Calculated properties

When Co_i in Ge (germanium) (charge +1, 2 unpaired electrons, no free-carrier scattering) is calculated with HSE06 (partly with r2SCAN force constants) + T-matrix and Boltzmann transport (remark: the same calculation in r2SCAN missed its lab check on dopants that give free carriers; leaves out scattering by the defect's spin or reorientation), the lattice thermal conductivity at 300 K (1e17 defects/cm³) is 66.5 W/(m K), the lattice thermal conductivity at 300 K (1e18 defects/cm³) is 66.3 W/(m K), the lattice thermal conductivity at 300 K (1e19 defects/cm³) is 64.5 W/(m K), the lattice thermal conductivity at 300 K (1e20 defects/cm³) is 53.7 W/(m K) and the lattice thermal conductivity at 300 K (1e21 defects/cm³) is 29.6 W/(m K).